First-principles data

Compound & Space group & System & Method & Total spin magnetic moment of the cell [Bohr magnetons] & Maximum atom-resolved spin moment [Bohr magnetons] \\
\hline
15R-SiC & R3m & Re_{Si} center (site 4 of 5), on 1 of 35 sublattice sites & r²SCAN & 1 & 0.526 \\